First-principles data

r2SCAN on rescaled PBEsol geometries gives a suspended (111)-oriented film, 1.13 nm in thickness, of Pt in Fm-3m (thickness: 5 atomic layers, adsorbate: F (ordered, top side only), coverage: 7.5 atoms/nm²) (remark: not checked against measurements) a [E(slab + n F) − E(slab) − (n/2) E(F2)]/n without ZPE of -2.00 eV.